First-principles data

A platinum-for-aluminum substitution (Pt$_\text{Al}$) in AlN (1/36 substitution) was studied in DFT-HSE06, where its calculated largest gap near E$_{F}$ equals 1.990 eV, its calculated highest occupied to lowest unoccupied eigenvalue gap equals 1.821 eV, its total spin magnetic moment of the cell equals 3 μB and its largest local magnetic moment (spin contribution) equals 1.207 μB. When undoped AlN (wurtzite, P63mc) is measured, the band gap is 6.2 eV (300 K, direct). A neutral Ni interstitial in NiSn2 [Fm-3m] (24-atom cell) was studied in DFT-r2SCAN, where its largest displacement magnitude among host-lattice atoms equals 0.040 angstrom. A neutral gadolinium-site vacancy (V$_\text{Gd}$) (site 1 of 4) in Ba$_{3}$Gd$_{4}$O$_{9}$ [R3] (supercell size: 32 atoms) was studied in DFT-PBEsol, where its total spin magnetic moment of the cell equals 46 μB and its largest local magnetic moment (spin contribution) equals 6.825 μB. La$_{2}$C$_{2}$O [C2/c] was studied in DFT-r2SCAN, where its lowest optical phonon frequency at Γ (imaginary shown as negative) equals 87.29 1/cm. A (010)-oriented surface of Ti$_{2}$V$_{2}$C$_{3}$ [C2/m] (4.5 Å thick film) was studied in DFT-PBEsol, where its electron work function equals 3.59 eV. Within DFT-r2SCAN, a phosphorus-for-sulfur substitution (P$_\text{S}$) (next to 1 Mo and 2 Nb) in a sheet of NbMoS$_{2}$Se$_{2}$ (1/12 substitution) is found to have a cell length a of 3.354 angstrom, a b of 5.810 angstrom, a thickness d from the bottommost to the topmost atom of 3.286 angstrom, a doped-site bond distance d$_{avg}$, averaged over the 3 nearest neighbours of 2.404 angstrom and a per-atom area change ΔA/A$_{0}$ of 0.260 %. V substituting for Ge in Sc5Ge3 [P63/mcm] (1 in 12) was studied in DFT-HSE06, where its substitution energy equals 3.01 eV. Sc$_{6}$Te$_{5}$ [C2/m] was studied in HSEsol+SOC, where its calculated band gap equals 0.00 eV. A silver-for-palladium substitution (Ag$_\text{Pd}$) (site 2 of 2) in BaPd$_{3}$Ge [Imma] (1/18 substitution) was studied in r2SCAN+SOC, where its D(E) averaged from about 0.4 eV below to about 0.4 eV above E$_{F}$ equals 0.404 states/eV per atom. Within DFT-HSE06, Gd2S3-type Sc2O3 [Pnma] is found to have a calculated minimum direct band gap of 4.039 eV. When Sc2O3 (cubic, Ia-3) is measured, the band gap is 6.0 eV. Be2In4SiGeN8 [Amm2] was studied in SevenNet-0 (machine-learned potential), where its volume per atom equals 12.3 A^3/atom. Within DFT (LDA), a neutral gold-on-germanium antisite defect (Au$_\text{Ge}$) in CaAu$_{2}$GaGe [P4/nmm] (30-atom supercell, referenced to the pure elements) (remark: doubtful: it includes the strain energy of another functional's geometry) is found to have an energy of formation of 0.73 eV. The (11-20) surface of AlBN2 [R3m] (7.1 Å film) was studied in DFT-HSE06, where its calculated band gap equals 3.34 eV. In$_{4}$Ga$_{3}$Te$_{6}$Se [P-1] was studied in HSE12s, where its D(E) averaged from about 0.4 eV below to about 0.4 eV above E$_{F}$ equals 0.397 states/eV per atom. Within DFT-r2SCAN, a neutral aluminum-site vacancy (V$_\text{Al}$) in GaAlS$_{3}$ [Pnma] (supercell size: 40 atoms) (remark: doubtful: the cell, or its vacuum, may be too small for this result) is found to have an average nearest-neighbor outward relaxation at the defect site of 0.197 angstrom and a largest displacement magnitude among host-lattice atoms of 0.784 angstrom. A cadmium-for-aluminum substitution (Cd$_\text{Al}$) in Nb$_{2}$Cr$_{3}$Al [R-3m] (1/4 substitution) was studied in DFT-PBEsol, where its D(E) averaged from about 0.4 eV below to about 0.4 eV above E$_{F}$ equals 0.689 states/eV per atom.